Calculated properties

Within PBE, the (110) surface plane of orthorhombic tridymite (silica) (C222$_1$, #20) (slab thickness = 4.4 Å) is found to have a specific surface energy of 0.51 J/m². Experiment gives SiO2 (amorphous) a mean surface energy of 0.26 J/m² (siloxane (Si-O-Si) surface).
Within Stillinger-Weber (force field), Zn$_2$TeS (P$\bar{4}$m2, #115) is found to have a maximum zone-centre vibrational frequency of the computational cell of 423.3 cm^-1 and a ΔE$_{mix}$ vs. F$\bar{4}$3m ZnTe and F$\bar{4}$3m ZnS of 46.34 meV per atom.
Within PET-OMat-S (machine-learned potential), the (010) surface of Mg4SeTe3 (Cm) (11.3 Å film) is found to have a specific surface energy of 0.28 J/m².
Within PBE, $\mathrm{Hf_{Ta}}$ (next to 2 As and 4 P) in Ta$_2$AsP (Imm2, #44) (10% Hf doping) is found to have an electronic DOS in a window of about ±0.4 eV centered on the Fermi energy of 0.265 states/eV per atom.
Within PBE, wurtzite gallium phosphide(11$\bar{2}$0) surface (P6$_3$mc, #186) (slab thickness = 7.8 Å) is found to have a VBM depth below vacuum of 5.55 eV. In experiments on GaP (F-43m), the ionisation energy is 6.01 eV.
$\mathrm{Bi_{S}}$ (site 1 of 3) in tin titanium sulfide SnTi$_2$S$_6$ (P$\bar{3}$m1, #164) (16.7% Bi doping) was studied in PBE0 (remark: doubtful), where its net μ$_{spin}$ per cell equals 0.120 Bohr magnetons and its largest local magnetic moment (spin contribution) equals 0.110 Bohr magnetons.
Within AM05, $\mathrm{Vac_{Pt}}^{×}$ in Pt-Ni-Cu-Al compound PtNiCuAl$_2$ (P3m1, #156) (supercell of 30 atoms) is found to have an electronic DOS in a window of about ±0.4 eV centered on the Fermi energy of 0.451 states/eV per atom.
Ca2Y2CAs2 (P-6m2) was studied in PBEsol, where its lattice constant a equals 4.161 Å and its unit-cell parameter c equals 11.76 Å.